Compound	Symmetry	Case	Method	²⁷Al quadrupolar coupling constant [MHz]	Local spin population from Voronoi analysis [electrons]
aluminum nitride	-	(Li_Al + O_N) complex, charge 0, spin 1/2, about Cs symmetry, nucleus: Al with 4 N at 1.87 to 1.91 Å, 1.89 Å from the atom with the most spin, mean of 2 alike	r2SCAN on HSE06 geometries	5.18	-0.005
α-Al2O3	R-3c	interstitial Ru, charge +3, spin 1/2, about C1 symmetry, nucleus: Al with 6 O at 1.80 to 2.12 Å, 3.49 Å from the atom with the most spin	DD-PBE0 on HSE06 geometries	3.09	0.003